DFT results

- SiH3Cl adsorbed on Mo(321): rev-vdW-DF2 (remark: some starts fell apart, so it may be short-lived) shortest Si–Mo bond length between adsorbate and surface 2.51 Å, shortest H–Mo bond length between adsorbate and surface 1.84 Å, shortest Cl–Mo bond length between adsorbate and surface 2.59 Å, maximum Si-H bond length within the adsorbate 1.75 Å, d(Si–Cl) in the adsorbate 2.33 Å